{"formula": "SrCaNbTiO6", "sg": "Pmmm", "xc": "DFT-LDA", "remark": "doubtful: it includes the strain energy of another functional's geometry", "formation energy referenced to the P4/mmm phases of Sr2NbTiO6 and Ca2NbTiO6 [meV/atom]": 1.043}